Computed values

| Compound | Case | Theory | Remark | Result |
|---|---|---|---|---|
| hydroxylated monoclinic ZrO2(-111) with 4.5 bridging OH nm⁻² | reaction C3H9OSi* + H2O → C3H10OSi + OH* at a full inhibitor layer of (dimethylamino)trimethylsilane (bound by SiMe3(NMe2) + H* → SiC3H9* + C2H7N; 3.0 per nm²), 1.33 nm² supercell | rev-vdW-DF2//r2SCAN+rVV10 | r2SCAN+rVV10 missed its lab check on layers' densities and losses; a higher saddle may lie on the way | energy barrier with respect to the adsorbed state 0.84 eV; TS energy relative to separated reactants 0.15 eV |
| otherwise H-terminated Si(001)-(2×1) | reaction BH2* + H* → BH* + H2(g) (elimination from an adsorbed fragment; the group's H leaves with the other site's H) at the two atoms of one dimer (Ge-BH2 and Ge-H), 2.36 nm² surface cell | RPBE//r2SCAN+rVV10 | not checked against measurements; other bonds change too; the surface rearranged as it relaxed | forward barrier from the beginning of the reaction path 1.47 eV; energy barrier of the reverse surface reaction, from adsorbed products 0.25 eV |
| bare Ge(100)-p(2×2) buckled-dimer surface | etch step CH3Cl(g) → CH3 (on 1 Ge) + Cl (on 1 Ge) (CH3Cl breaking its C-Cl bond), 1.28 nm² surface cell | HSE06-D3(BJ)//r2SCAN+rVV10 | not checked against measurements | reaction barrier with respect to the adsorbed reactant 0.41 eV; TS energy relative to separated reactants -0.15 eV; activation barrier in the reverse direction 2.18 eV; overall activation barrier (maximum energy increase from any state to a subsequent one) 0.41 eV |
| bare Si(001)-(2×1) surface, biaxial strain −1.5% | reaction BH3(g) → BH2* + H* (dissociative adsorption) at the two atoms of one dimer (bare Si and bare Si), 2.29 nm² surface cell | RPBE//r2SCAN+rVV10 | r2SCAN+rVV10 missed its lab check on barriers | activation energy with respect to the adsorbed reactant 0.08 eV; transition state energy with respect to the isolated reactants -1.51 eV; ΔE‡_rev 0.05 eV |
| low-cristobalite SiO2(101) carrying 4.9 single silanol (≡Si–OH) sites per nm² | etch step (*O)3Si(OCH3) + HF(g) + H2O(g) → (*O)3SiF + CH3OH(g) + H2O(g) (HF replacing OCH3, with H2O as the proton's relay), 1.63 nm² surface cell | r2SCAN+rVV10 | this method missed its lab check on barriers | reaction barrier measured from the adsorbed initial state 1.15 eV; barrier height relative to the separated reactants -0.27 eV; backward activation energy E_a,b (adsorbed products as reference) 1.01 eV; overall energy barrier (largest increase from any state to a subsequent one, including desorption) 1.24 eV |
| otherwise H-covered 4H-SiC(0001) | reaction C2H5* → H* + C2H4(g) (β-hydride elimination; the group's β H atom goes to the Si atom that bore the alkyl) at two neighbouring top atoms (Si-C2H5 and Si-H), 0.98 nm² cell | ωB97M-V//r2SCAN+rVV10 with a CCSD(T) cluster correction | not checked against measurements | energy barrier 4.00 eV; energy barrier of the reverse surface reaction, from adsorbed products 2.77 eV |
| otherwise clean GaAs(111)A-2×2 | reaction AsH3(g) + CH3* → AsH2* + CH4(g) (exchange with a surface group; the molecule's H atom bonds to the surface group's C atom, and the rest of the molecule stays on the surface) at a surface Ga atom, H adsorbed on a neighbouring As atom, 1.66 nm² slab cell | rev-vdW-DF2//r2SCAN+rVV10 | not checked against measurements | activation energy with respect to the adsorbed reactant 1.00 eV; transition state energy with respect to the isolated reactants 0.61 eV; energy barrier of the reverse surface reaction, from adsorbed products 1.67 eV |
| clean Ru(0001) surface | reaction C4H10O3P* + H2 → BuPO3H2 + H* at a full inhibitor layer of butylphosphonic acid (bound by BuPO3H2 → PC4H10O3* + ½ H2; 5.7 per nm²), 1.57 nm² supercell | rev-vdW-DF2//r2SCAN+rVV10 | r2SCAN+rVV10 missed its lab check on layers' densities and losses; includes a rearrangement of the surface | energy barrier with respect to the adsorbed state 0.94 eV |